formula & theory & remark & result \\
\hline
isolated Au(ads) on biaxially strained Ni(111) (ε = −1.5%, compressive) & transition-state theory on r2SCAN+rVV10 with RPBE's prefactor & not checked against measurements; only a scale, as the barrier is under 3 kT & single-path hopping rate in the most favourable direction at 100 °C 6.5e+10 s⁻¹; single-path hopping rate in the most favourable direction at 250 °C 1.4e+11 s⁻¹; single-path hopping rate in the most favourable direction at 400 °C 2.2e+11 s⁻¹ \\
a single Co adatom on Cu(100) with Au in a quarter of its top layer & transition-state theory on PBEsol with r2SCAN+rVV10's prefactor & not checked against measurements; the added element's arrangement is assumed & single-path hopping rate in the most favourable direction at 25 °C 0.10 s⁻¹; single-path hopping rate in the most favourable direction at 100 °C 54 s⁻¹; single-path hopping rate in the most favourable direction at 250 °C 69000 s⁻¹; single-path hopping rate in the most favourable direction at 400 °C 3.6e+06 s⁻¹ \\